DFT results

| crystal | space group | system | functional | remark | formation enthalpy [eV] |
|---|---|---|---|---|---|
| K3AuSn4 | Pmmn | neutral He interstitial, 32-atom cell, from the pure elements | r2SCAN | - | 0.23 |
| SrCa$_{2}$Pt | Pnma, no. 62 | neutral $\mathrm{Ca_{i}}$ defect, relative to the pure elements, supercell of 32 atoms | BLYP | doubtful: it includes the strain energy of another functional's geometry | 2.45 |
| Ga8P5As3 | P1 | neutral P vacancy (site 5 of 5), 32-atom cell, from the pure elements | PET-OMat-S (machine-learned potential) | - | 3.09 |
| In$_{3}$Al$_{2}$Sb$_{5}$ | Cm, no. 8 | neutral $\mathrm{Al_{In}}$ defect (site 1 of 2), relative to the pure elements, supercell of 30 atoms | PBEsol | - | -0.07 |
| ScPd$_{2}$Ni | P4/mmm, no. 123 | neutral $\mathrm{Pd_{Ni}}$ defect, relative to the pure elements, supercell of 32 atoms | PBEsol | - | -0.63 |
| YSc$_{4}$InN$_{6}$ | P$\bar{3}$m1, no. 164 | neutral $\mathrm{H_{i}}$ defect, relative to the pure elements, supercell of 36 atoms | HSE06 | doubtful: it includes the strain energy of another functional's geometry | 1.12 |
| SrClBr | P4/nmm | neutral Br interstitial, 24-atom cell, from the pure elements | PBEsol | - | 1.35 |
| TiCrN | P4/nmm | neutral N vacancy, 24-atom cell, from the pure elements | r2SCAN | - | 3.36 |
| NbW$_{3}$S$_{3}$Se$_{5}$ | Pm, no. 6 | neutral $\mathrm{Va_{S}}$ defect (site 2 of 3), relative to the pure elements, supercell of 24 atoms | r2SCAN+rVV10 | - | 3.89 |
| Sc8P3S4 | C2/m | neutral P vacancy (site 2 of 2), 30-atom cell, from the pure elements | LDA | doubtful: it includes the strain energy of another functional's geometry | 3.78 |
| Sc$_{2}$Ru$_{12}$P$_{7}$ | P$\bar{6}$, no. 174 | neutral $\mathrm{Va_{Sc}}$ defect (15-fold site), relative to the pure elements, supercell of 42 atoms | PBEsol | - | 4.93 |
| InGaS$_{3}$ | P6$_{1}$, no. 169 | neutral $\mathrm{Va_{S}}$ defect (site 2 of 3), relative to the pure elements, supercell of 30 atoms | vdW-DF3-opt2 | doubtful: it includes the strain energy of another functional's geometry | 2.16 |
| Sr$_{3}$Cu$_{2}$Zn$_{2}$As$_{4}$ | P$\bar{3}$m1, no. 164 | neutral $\mathrm{Cu_{As}}$ defect (3-fold site), relative to the pure elements, supercell of 33 atoms | PBEsol | - | 3.34 |
| CsRbAuP | P2$_{1}$/m, no. 11 | neutral $\mathrm{H_{i}}$ defect, relative to the pure elements, supercell of 32 atoms | r2SCAN+D4 | doubtful: it includes the strain energy of another functional's geometry | 0.77 |
| RbGeO6I | P312 | neutral O vacancy, 27-atom cell, from the pure elements | r2SCAN | doubtful | 1.63 |
| Ca$_{6}$Ag$_{16}$N | Im$\bar{3}$m, no. 229 | neutral $\mathrm{Ca_{i}}$ defect, relative to the pure elements, supercell of 46 atoms | PBEsol | - | 2.36 |
| SnZnSeTe | Cm, no. 8 | neutral $\mathrm{Va_{Te}}$ defect, relative to the pure elements, supercell of 36 atoms | vdW-DF3-opt2 | doubtful: it includes the strain energy of another functional's geometry | 1.20 |
| RbAgZnS$_{2}$ | Cmme, no. 67 | neutral $\mathrm{S_{Ag}}$ defect, relative to the pure elements, supercell of 40 atoms | PBEsol | - | 0.85 |
| VNiP | P$\bar{6}$2m, no. 189 | neutral $\mathrm{Va_{Ni}}$ defect, relative to the pure elements, supercell of 27 atoms | PBEsol | - | 1.32 |
| Ta$_{2}$Mo$_{2}$S$_{3}$Se$_{5}$ | P3m1, no. 156 | neutral $\mathrm{Va_{Se}}$ defect (site 1 of 5), relative to the pure elements, supercell of 48 atoms | optB88-vdW | doubtful: it includes the strain energy of another functional's geometry | 2.96 |
| Sc5CSe4 | I4/m | neutral Sc vacancy (6-fold site), 30-atom cell, from the pure elements | HSE06 | doubtful: it includes the strain energy of another functional's geometry | 1.67 |
| ZrTi$_{6}$VN$_{4}$ | Amm2, no. 38 | neutral $\mathrm{Va_{Ti}}$ defect (site 2 of 3), relative to the pure elements, supercell of 24 atoms | SevenNet-l3i5 (machine-learned potential) | - | 3.19 |
| Mo$_{5}$RuAl$_{2}$ | P$\bar{4}$m2, no. 115 | neutral $\mathrm{Al_{Ru}}$ defect, relative to the pure elements, supercell of 32 atoms | PBEsol | - | 0.66 |
| In$_{2}$Ga$_{2}$Se$_{3}$Te | - | neutral $\mathrm{Va_{Se}}$ defect (site 2 of 3) in a sheet, relative to the pure elements, supercell of 32 atoms | vdW-DF2 | doubtful: it includes the strain energy of another functional's geometry | 1.23 |
| β2-Na₂ThF₆ | - | neutral V(F) defect (12-fold site), supercell size: 27 atoms, reference: pure elements | r2SCAN+D3(BJ) | - | 6.76 |
| TaNbMoAl9 | Cm | neutral Nb-on-Al antisite (next to 8 Al, 2 Mo and 2 Ta), 36-atom cell, from the pure elements | SevenNet-0 (machine-learned potential) | - | -0.16 |
| Sc$_{3}$Au$_{2}$CuZn$_{3}$ | P31m, no. 157 | neutral $\mathrm{Va_{Au}}$ defect, relative to the pure elements, supercell of 27 atoms | r2SCAN | - | 2.12 |
| Ti$_{5}$Mo$_{3}$ | Pmm2, no. 25 | neutral $\mathrm{Mo_{Ti}}$ defect (site 4 of 4), Mo-rich limit, 32-atom supercell | HSE06 | doubtful: it includes the strain energy of another functional's geometry | 0.04 |
| Ru$_{5}$CoAl$_{6}$ | P4/mmm, no. 123 | neutral $\mathrm{Va_{Ru}}$ defect (site 3 of 3), relative to the pure elements, supercell of 24 atoms | MS0 | doubtful: it includes the strain energy of another functional's geometry | 1.71 |
| GaAlSb$_{2}$ | C222, no. 21 | neutral $\mathrm{Va_{Sb}}$ defect (site 2 of 2), relative to the pure elements, supercell of 24 atoms | HSE06 | doubtful: it includes the strain energy of another functional's geometry | 3.62 |
| SrCa$_{3}$Sn$_{4}$O$_{12}$ | Pm, no. 6 | neutral $\mathrm{Va_{O}}$ defect (site 8 of 8), relative to the pure elements, supercell of 40 atoms | TM | doubtful: it includes the strain energy of another functional's geometry | 4.61 |
| LaIrSb | P31m | neutral Sb-on-Ir antisite (next to 6 La and 3 Sb), 27-atom cell, from the pure elements | optB88-vdW | doubtful: it includes the strain energy of another functional's geometry | 1.72 |